Simulation summary

Q: What does r2SCAN+rVV10 give for trigonal ZrS2 in P-3m1, no. 164 (1T, (0001)[2-1-10] shear, other stresses relaxed) (remark: the indices depend on the axes' setting, which may be turned 180° about c from the usual one)?
A: The d_min(Zr–S) at peak stress (neighbor pairs of the unstrained lattice) is 2.56 Å and the max. Zr-S interatomic distance at max. stress (zero-strain neighbor list) is 2.57 Å.